DFT results

With transition-state theory on ωB97M-V//r²SCAN+rVV10, we obtain for the reaction O-H* + HfCp(NMe2)3 → O-Hf(C5H5)(NMe2)2* + HNMe2 (HfCp(NMe2)3 = (cyclopentadienyl)tris(dimethylamido)hafnium) at a full inhibitor layer of butyl(dimethylamino)dimethylsilane (bound by SiMe2(nBu)(NMe2) + H* → SiC6H15* + C2H7N; 2.1 per nm²) on a-SiO2 slab with 4.1 surface OH per nm² (in-plane cell area 1.45 nm², pressure of the gas 10 Pa) (remark: not checked against measurements; a spectator ligand has slipped on or left its metal; an unconfirmed saddle; one patch of a glass that a learned potential made; the separated products may be too high; the slab has a lower form; with estimated vibrations) a log10 of the net rate per site in s⁻¹ at 150 °C, ignoring competing reactions of -5.5, a log10 of the net rate per site in s⁻¹ at 250 °C, ignoring competing reactions of -5.3 and a log10 of the net rate per site in s⁻¹ at 350 °C, ignoring competing reactions of -5.2.
Calculations on the second transition state in the aqueous oxidation of the Si-Si bond of Si(OH)-Si at a corner of a ten-atom cage cut from silicon and capped with H, as on a (111) face (a cluster model of silicon) by H2O2 (3 further explicit waters, etchant at 1 mol/L, multistep oxidation; at this point: H transfer) with ωB97M-V/SMD//B3LYP-D4 yield a Wiberg bond order (WBO) of the silicon–silicon bond to the leaving group of 0.74, a central Si atomic charge (IAO) of 0.75 e and a charge of the departing Si atom in the intrinsic atomic orbital basis of 0.01 e.
With r²SCAN+rVV10, we obtain for a surface Zn atom (bonded to 3 O, and to O of the adsorbate; 1.6 Å below the adsorbate-free surface's top heavy atom) beside intact adsorbed iPrOH on bare amorphous InGaZnO4 (coverage 0.86 per nm²) (remark: one small patch, and a learned potential made the glass) a shortest Zn–O bond of 1.90 Å, a largest bond length d(Zn–O) of 2.03 Å and a zinc–oxygen bond distance to the adsorbate of 2.01 Å.
Calculations on the gas-phase reaction Hf(NMe2)4(CO) → Hf(NMe2)4 + CO with PBE0-D3(BJ) yield a Hf-C bond length to the leaving ligand in the reactant of 2.548 Å, a total bond order to the leaving ligand (Wiberg-Mayer analysis) of 0.28, a compliance-based force constant of the bond that breaks of 30 N/m, a net charge on the dissociating ligand in the undissociated reactant from Bader analysis of -0.09 e and a non-ZPE-corrected dissociation energy to fragments in their unrelaxed geometries of 39 kJ/mol.
With PBEsol ΔSCF on r²SCAN geometries, we obtain for an O atom (bonded to 1 Ti at 1.70 Å and 1 Mg at 1.96 Å with an angle of 127°; bonded to the added Mg; 2.0 Å into the monoclinic HfO2(010) from the electrode's outer plane) at Mg on Hf's site (3.2 Å into the monoclinic HfO2(010) from the electrode's outer plane) in a stack of O-enriched TiN(001)/monoclinic HfO2(010)/TiN(001) heterostructure (O excess of 3.7 nm⁻²) (remark: atoms' shifts narrowly missed their lab check; one small model of the interface; the shift's zero is unsure by a few tenths of an eV) an O 1s XPS chemical shift relative to the average binding energy 3–5.5 Å from the metal electrode in defect-free monoclinic HfO2(010) of -1.40 eV, an O 1s binding energy shift due to initial-state effects, taking as reference the mean line 3 to 5.5 Å from the metal in the defect-free monoclinic HfO2(010) film of -0.69 eV and a final-state binding-energy shift ΔE_final of O 1s w.r.t. the site average in pristine m-HfO2(010) at a distance of 3 to 5.5 Å from the metal of -0.71 eV.
With rev-vdW-DF2, we obtain for surface-bound Al(CH3)3I on aluminum-terminated θ-CuAl2(001) (remark: some starts fell apart, so it may be short-lived) a minimum adsorbate–surface C–Al distance of 2.42 Å, a minimum adsorbate–surface I–Al distance of 2.79 Å, a maximum Al-C bond length within the adsorbate of 2.05 Å and an aluminum–iodine bond length in the adsorbate of 2.82 Å.
With r²SCAN+rVV10, we obtain for the reaction N-H* + MoF6 → N-MoF5* + HF on AlN(0001), with NH2 on three in four of the top Al atoms and NH3 on the rest (1.00 nm² cell) (remark: this method missed its lab check on barriers; a lower path may exist; a proton moves first, over the path's highest saddle; the polar slab has an unscreened field) a transition-state energy of a proton's move on adsorption (relative to the separated reactants) of -0.07 eV.
Calculations on the gas-phase reaction TaCl4(O2CH) → TaCl4 + O2CH with a collision-limit estimate on ωB97M-V//PBE0-D3(BJ) (remark: not checked against measurements) yield an upper bound on log10(k∞/s⁻¹) at 200 °C of -24.4, an upper bound on log10(k∞/s⁻¹) at 300 °C of -16.7 and an upper bound on log10(k∞/s⁻¹) at 400 °C of -11.3.
Calculations on a substitutional H impurity at the As site (HAs) in c-AsB (using elemental reference phases for the atomic chemical potentials) with HSE06 hybrid DFT (remark: not checked against measurements) yield a defect formation enthalpy with the Fermi energy at midgap of 4.82 eV, a q minimizing the formation energy E_f(q) at E_F = E_g/2 above the VBM of 0.00 e, a formation energy at the VBM for charge state +1 of 4.39 eV, a formation energy at the VBM for charge state 0 of 4.82 eV and a formation energy at the VBM for charge state -1 of 5.85 eV.
With r2SCAN meta-GGA, we obtain for an O atom (bonded to 1 In, 2 Ga and 1 Zn; 2.79 Å from the defect) at an O vacancy holding two H (charge +2; as one H on metal and a hydroxyl; the missing O was bonded to 1 In, 2 Ga and 1 Zn; nearest metals Zn at 1.8 Å, In at 2.0 Å, Ga at 2.4 Å, Ga at 2.8 Å and Ga at 3.2 Å) in a-InGaZnO (In:Ga:Zn = 1:2:1) (remark: not checked against measurements; a learned potential made the glass; includes a lasting rearrangement of the glass; without the cell's charged background, about 0.2 eV higher per unit of positive charge; with the core hole its sign may differ) an initial-state contribution to the O 1s binding energy shift from the average over O atoms in the defect-free film of 0.94 eV and a change in the atom's initial-state O 1s binding energy on introducing the defect of 0.23 eV.
With TASK, we obtain for a Si dangling bond (backed by three N) with P in place of the Si near the interface of Si3N4 on the polar faces of GaN (Si3N4/GaN interface #2 (N-polar, (000-1)), 1.0 Å on the amorphous Si3N4 side) (remark: one site in one model; one charge is only metastable; the glass itself may hold the carrier; the same calculation in HSE06 missed its lab check) a Fermi level position above the GaN VBM where the stable charge state changes between -1 and -2 of 3.69 eV.
Calculations on a shorted SrRuO3(001)/BaTiO3(001)/SrRuO3(001) MFM stack (tetragonal P4mm ferroelectric, SrO electrode termination) (17 cation planes thick, ending in TiO2, cubic perovskite SrRuO3 strained to fit the film, abrupt single-domain model, with Hf in place of all the outermost cations at its top interface, at the bottom electrode) with RPBE on r²SCAN+rVV10 geometries (remark: the same calculation in r2SCAN+rVV10 missed its lab check; a band edge may be pinned at the Fermi level; includes any change in the interface's bonding) yield a switching-induced shift of the electron injection barrier (P away from minus toward the electrode) of 0.73 eV.
With HSE06 on r²SCAN+rVV10 geometries, we obtain for Hf0.5Zr0.5O2 in the monoclinic P21/c structure, Ge content 6.25% of cation sites, uncompensated oxygen-vacancy content 3.12% of oxygen sites (zero stress, one Hf15Zr15Ge2O62 special quasirandom structure (SQS)) (remark: not checked against measurements) a calculated energy gap (counting any defect levels) of 3.29 eV.
Calculations on Mo growth on Mo(110) by thermal ALD, half-cycle A: Mo(CO)6, half-cycle B: HCHO (doses: 10 Pa for 2 s then 100 Pa for 10 s, with 5 s purges) with a mean-field microkinetic model on rev-vdW-DF2 (worse than guessing on published processes) (remark: this model missed its lab check; the model has no sink for the precursor's carbon, so any that stays limits growth; saturation is unsure, as dense layers rebuild the surface; no growth of Mo, with solid C favoured; that may be false, as this functional puts deposition too far uphill) yield a net areal density of Mo atoms added per cycle at 100 °C of 0.00 atoms/nm² and a net areal density of Mo atoms added per cycle at 200 °C of 0.00 atoms/nm².
With r²SCAN on HSE06 geometries, we obtain for a substitutional Au impurity at the Si site (AuSi) in β-N4Si3 (charge +1, spin 1, about C1 symmetry, nucleus: Au with 4 N at 1.94 to 2.14 Å, part of the defect, 1.94 Å from the atom with the most spin) (remark: transition-metal guests' couplings missed their lab check; the orbital term is left out, and may be large) a ¹⁹⁷Au isotropic hyperfine coupling constant of -70.8 MHz and a ¹⁹⁷Au hyperfine anisotropy parameter (A_∥ − a_iso)/2 of 7.98 MHz.
With HSE06 on r²SCAN+rVV10 geometries, we obtain for a stack of α-In2Se3 (fourfold side down), α-In2Se3 (fourfold side down) and α-In2Se3 (fourfold side up) (bottom to top) in AbBcA CbBaC AcBbA stacking (sites lettered from the bottom, anions in capitals) (remark: not checked against measurements) a VBM energy at 0.30 of the Γ→M path referenced to the vacuum level above of -5.504 eV, a layer 1 character of the valence-band maximum (bottom layer = 1) of 0.00 %, a layer 2 character of the valence-band maximum (bottom layer = 1) of 50 %, a layer 3 character of the valence-band maximum (bottom layer = 1) of 50 %, a conduction band edge at Γ with respect to the vacuum level above the slab of -5.351 eV and a layer-resolved CBM weight (layer 1, numbered bottom to top) of 93 %.
With CCSD(T)//ωB97X-D3(BJ), we obtain for the gas-phase dissociation SiF(NHMe) → SiF + NHMe (remark: not checked against measurements) a BDE(0 K) of 4.42 eV.
Calculations on the third transition state in the aqueous cleavage of the Si-N bond of Si(OH)3-NHSiH3 (a cluster model of silicon nitride) by HO2⁻ (keeping its O-O bond) (3 further explicit waters, etchant at 1 mol/L, associative path; at this point: H transfer) with B3LYP-D4/C-PCM yield a Si–N_LG distance (LG: leaving group) of 2.046 Å and a magnitude of the imaginary frequency ν‡ of 794 cm-1.
With GGA-PBEsol, we obtain for a free-standing [111] nanowire (d = 1.06 nm) of CoAl intermetallic [Pm-3m, cubic] (modeled as a periodic Al19Co19 cell of 38 atoms) a maximum atomic magnetic moment of 0.65 μB, a lowest signed atom-resolved magnetic moment (positive along the largest moment) of -0.02 μB and a signed sum of atomic magnetic moments in the 38-atom cell of 7.71 μB.
With r²SCAN with HSE06 band edges, we obtain for a substitutional Er impurity at the Ta site (ErTa) in B-O5Ta2 [C2/c, monoclinic] (remark: a further charge may be stable) a highest stable defect charge state of 0.00 e and a lower end of the stable charge-state range of -2 e.
Calculations on Sn-O bond scission in Sn(OH)3-OSi(OH)3 (Sn silicate cluster model) by H2O2 in water without O-O bond cleavage (plus 3 explicit H2O, etchant conc. 1 M, route beginning with attachment of the incoming group to the metal) with LC-ωPBE-D3(BJ)/SMD//B3LYP-D4 (remark: this method missed its lab check; includes the metal's uptake of water; the metal may hold too few waters; forms with a further bridge, which can be much lower, were left out) yield a G_rel of the reactant complex (RC) at 25 °C, with the infinitely separated reactants set to zero of -35.3 kJ/mol, a relative Gibbs energy of TS1 (Sn-O formation, 25 °C, separated reactants taken as zero) of -11.4 kJ/mol, a G_rel of the 1st intermediate (intact bond, new metal-bound group other than H2O, T = 25 °C, referenced to separated reactants) of -23.2 kJ/mol, a relative Gibbs energy of TS2 (2 H transfers, 25 °C, separated reactants = 0) of 3.9 kJ/mol, a Gibbs free energy change at 25 °C from the separated reactants to the second intermediate, with the bond intact and a new non-water ligand on the metal center of -4.4 kJ/mol and a ΔG(TS3, Sn–O cleavage) vs. separated reactants at 25 °C of 19.2 kJ/mol.
With r²SCAN+rVV10//rev-vdW-DF2, we obtain for Rh(PF3)2* + AlH3Cl* → RhH(PF3)2* + AlH2Cl* on Rh(111) (remark: this method puts whole depositions too far uphill; a bond is so stretched that an adsorbate may be little more than its pieces; a ligand is bound by another atom than usual; the slab's lower magnetic state isn't used) a reaction energy E_rxn, non-interacting separate adsorbates of -0.22 eV.
Calculations on C in place of one Al atom in the top plane of the Al/Ni-terminated NiAl(110) surface (C relaxes off the site) with RPBE on rescaled rev-vdW-DF2 geometries (remark: the same calculation in rev-vdW-DF2 missed its lab check on pure metals) yield an E_sub (C from CH4(g) − 2 H2(g), Al to Al(s)) of 4.79 eV.
Calculations on FeB-type HfSi [Pnma] with RPBE + Boltzmann transport (remark: the same calculation in r2SCAN missed its lab check) yield an electron-phonon resistivity at 373 K along [100] of 27.4 μΩ cm, a ρ_ph along the b axis at 373 K of 25.3 μΩ cm, a c-axis phonon-limited resistivity at 373 K of 27.1 μΩ cm and a ρ_ph,avg at 373 K (average over directions) of 26.6 μΩ cm.